Calculated properties

## trigonal Hf5TiC3N3 [P3m1], neutral V_N defect (site 1 of 3), 36-atom host supercell
DFT-PBEsol results
electronic density of states near the Fermi level (within about 0.4 eV): 0.259 states/eV per atom

## tetragonal FeIr3 intermetallic [P4/mmm], Cd_Ir defect (site 1 of 2), 1 of 24 replaced
DFT-r2SCAN results
electronic density of states near the Fermi level (within about 0.4 eV): 0.876 states/eV per atom
total spin magnetic moment of the cell: 0.001 μ_B
largest local magnetic moment (spin contribution): 3.137 μ_B

## orthorhombic manganese nickel sulfide (MnNiS4) [Imma], N_S defect (next to 2 Mn and 1 Ni), 12.5% N doping
PBEsol+SOC results
remark: not the ground state
electronic density of states near the Fermi level (within about 0.4 eV): 0.425 states/eV per atom
total spin magnetic moment of the cell: 4.359 μ_B
largest local magnetic moment (spin contribution): 2.428 μ_B
maximum absolute local orbital moment: 0.004 μ_B

## trigonal barium yttrium iron oxide (Ba3YFe2O9) [P-3m1], neutral Ba_i defect, 30-atom host supercell
DFT-HSE06 results
electronic density of states near the Fermi level (within about 0.4 eV): 0.009 states/eV per atom
total spin magnetic moment of the cell: 16 μ_B
largest local magnetic moment (spin contribution): 3.973 μ_B

## trigonal strontium indium oxide (Sr9In3O2) [P-3m1], Ba_Sr defect (12-fold site), 1 of 18 replaced
DFT-r2SCAN results
electronic density of states near the Fermi level (within about 0.4 eV): 0.767 states/eV per atom

## Zr4C2SbS [P-6m2], neutral S vacancy, 32-atom cell
DFT-r2SCAN results
electronic density of states near the Fermi level (within about 0.4 eV): 0.396 states/eV per atom

## tetragonal MgHfAl2 intermetallic [P4/mmm], neutral V_Al defect, 32-atom host supercell
DFT-r2SCAN results
electronic density of states near the Fermi level (within about 0.4 eV): 0.319 states/eV per atom

## cubic Mo6PtAg intermetallic [Pm-3]
OFR2 results
electronic density of states near the Fermi level (within about 0.4 eV): 0.938 states/eV per atom